Calculated properties

crystal; case; functional; Si(central)–Si(leaving) Wiberg index; charge of the central Si in Knizia's intrinsic atomic orbital scheme [e]; leaving-silicon IAO charge [e]
the second transition state in the aqueous cleavage of the Si-Si bond of SiH2(SiH3)-SiH3 (a cluster model of silicon) by HF2⁻; "no further explicit waters, etchant at 1 mol/L, associative path; at this point: Si-Si breaks"; ωB97M-V/SMD//B3LYP-D4; 0.61; 0.66; 0.01